DFT results

When the elementary step Al(CH3CH(CH2)CH3)I2* → CH3CH(CH2)CH3* + AlI2* on Al3Ti(110) with Al termination is calculated with harmonic transition-state theory on optB88-vdW//rev-vdW-DF2 (remark: the same calculation in rev-vdW-DF2 missed its lab check on barriers), the log10 of the backward rate constant in s⁻¹ (300 °C, per site at unit coverages) is 10.3 and the log10 of the reaction probability per collision from the gas (300 °C) is 0.0.

We ran harmonic transition-state theory on RPBE//rev-vdW-DF2 on the reaction SiCl2(CH3)2* → SiCl2CH3* + CH3* on Ru(0001) (remark: the path may rise further; only an estimate, as no saddle converged; further bonds break past the saddle) and found that its log10 of the backward rate constant in s⁻¹ (300 °C, per site at unit coverages) is 1.0 and its log10 of the reaction probability per collision from the gas (300 °C) is -12.2.

We ran harmonic transition-state theory on r2SCAN+rVV10//rev-vdW-DF2 on the reaction Al(CH3)3* → Al(CH3)2* + CH3* on Al-terminated θ-CuAl2(001) precovered with 15.7 Al per nm² (1.46 nm² cell) (remark: the same calculation in rev-vdW-DF2 missed its lab check on clean surfaces' barriers; the surface itself rearranges) and found that its log10 of the backward rate constant in s⁻¹ (300 °C, per site at unit coverages) is 9.0 and its log10 of the reaction probability per collision from the gas (300 °C) is 0.0.

When ligand loss from Al(CH3CH(CH2)CH3)2I* to give Al(CH3CH(CH2)CH3)I* and CH3CH(CH2)CH3* on aluminum/scandium-terminated Al3Sc(111) is calculated with harmonic transition-state theory on r2SCAN+rVV10//rev-vdW-DF2 (remark: the same calculation in rev-vdW-DF2 missed its lab check on barriers), the log10 of the backward rate constant in s⁻¹ (300 °C, per site at unit coverages) is 5.1 and the log10 of the reaction probability per collision from the gas (300 °C) is 0.0.

We ran harmonic transition-state theory on optB88-vdW//rev-vdW-DF2 on the elementary step WOI* + * → WI* + O* on W(110) (remark: the same calculation in rev-vdW-DF2 missed its lab check on barriers; a pose with a barely broken bond is lower; a lower minimum than the products' lies just after the saddle) and found that its log10 of the backward rate constant in s⁻¹ (300 °C, per site at unit coverages) is 6.9.

When the reaction COH* → OH* + C* on Sc/Si-terminated ScSi(010) (axes c < a < b) is calculated with harmonic transition-state theory on r2SCAN+rVV10//rev-vdW-DF2 (remark: the same calculation in rev-vdW-DF2 missed its lab check on barriers; no saddle, as the path falls straight to the products), the log10 of the backward rate constant in s⁻¹ (300 °C, per site at unit coverages) is -2.6.

When CH3* → CH2* + H* on the Si-terminated TaSi2(10-12) surface is calculated with harmonic transition-state theory on rev-vdW-DF2 (remark: this method missed its lab check on barriers; the surface itself rearranges), the log10 of the backward rate constant in s⁻¹ (300 °C, per site at unit coverages) is 7.9.

We ran harmonic transition-state theory on r2SCAN+rVV10//rev-vdW-DF2 on the reaction Co(iPr-amd)2* → Co(CH3CH(CH3)NC(CH3)NC(CH3)CH3)(iPr-amd)* + H* on Co/Si-terminated CoSi(100) (iPr-amd: N,N'-diisopropylacetamidinate) (remark: the same calculation in rev-vdW-DF2 missed its lab check on barriers; the energy of spin polarization is rev-vdW-DF2's; may be bound too weakly, as this method favours another spin; the slab's lower magnetic state isn't used) and found that its log10 of the backward rate constant in s⁻¹ (300 °C, per site at unit coverages) is 9.9 and its log10 of the reaction probability per collision from the gas (300 °C) is 0.0.

When the reaction NH3* + F* → NH2* + HF* on Rh(111) precovered with 6.0 N per nm² (1.01 nm² cell) is calculated with harmonic transition-state theory on optB88-vdW//rev-vdW-DF2 (remark: the same calculation in rev-vdW-DF2 missed its lab check on clean surfaces' barriers; the layer rearranges into a lower form than its reference; the layer has a lower arrangement that the search missed), the log10 of the backward rate constant in s⁻¹ (300 °C, per site at unit coverages) is 8.1.

When the elementary step SiCl2N(C(CH3)(NCH3))(CH3)* → SiCl2* + Me-amd* on CsCl-structured RuSi(110) with mixed Ru/Si termination (Me-amd: N,N'-dimethylacetamidinate) is calculated with harmonic transition-state theory on RPBE//rev-vdW-DF2 (remark: a lower minimum than the products' lies just after the saddle), the log10 of the backward rate constant in s⁻¹ (300 °C, per site at unit coverages) is 8.3.

When the reaction NbH2(Cp)* → NbH(Cp)* + H* on Si-terminated NbSi2(10-12) is calculated with harmonic transition-state theory on rev-vdW-DF2 (remark: this method missed its lab check on barriers), the log10 of the backward rate constant in s⁻¹ (300 °C, per site at unit coverages) is 9.4.

We ran harmonic transition-state theory on optB88-vdW//rev-vdW-DF2 on the elementary step BH2I* + * → BH2* + I* on Mo(321) (remark: the same calculation in rev-vdW-DF2 missed its lab check on barriers; no saddle was found on the path) and found that its log10 of the backward rate constant in s⁻¹ (300 °C, per site at unit coverages) is 1.2 and its log10 of the reaction probability per collision from the gas (300 °C) is 0.0.

We ran harmonic transition-state theory on r2SCAN+rVV10//rev-vdW-DF2 on the reaction Si2* → 2 Si* on Si-terminated tetragonal MoSi2(112) (remark: the same calculation in rev-vdW-DF2 missed its lab check on barriers; the saddle has no imaginary mode on a rigid slab; the surface itself rearranges) and found that its log10 of the backward rate constant in s⁻¹ (300 °C, per site at unit coverages) is 10.4.

When the reaction Al(CH3)2Cl2* + Ti(CH3)Cl2* → Ti(CH3)2Cl2* + Al(CH3)Cl2* on Al-terminated γ-TiAl(110) is calculated with harmonic transition-state theory on RPBE//rev-vdW-DF2 (remark: only an estimate, as no saddle converged), the log10 of the backward rate constant in s⁻¹ (300 °C, per site at unit coverages) is 1.9.

We ran harmonic transition-state theory on rev-vdW-DF2 on Si–H bond scission (SiH* → H* + Si*) on Si-terminated C54-TiSi2(111) (remark: this method missed its lab check on barriers; the surface itself rearranges) and found that its log10 of the backward rate constant in s⁻¹ (300 °C, per site at unit coverages) is 9.8.

When the reaction Zn(iPr-amd)(C2H5)* → Zn(C2H5)* + iPr-amd* on Co(0001) (iPr-amd: N,N'-diisopropylacetamidinate) is calculated with harmonic transition-state theory on RPBE//rev-vdW-DF2, the log10 of the backward rate constant in s⁻¹ (300 °C, per site at unit coverages) is 2.2 and the log10 of the reaction probability per collision from the gas (300 °C) is -16.3.